hybrid DFT (HSE06) run on intermetallic NbMoAl6 (#12), (010) surface, 9.7 Å thick film finished: magnetic moment = 0.03 μB/atom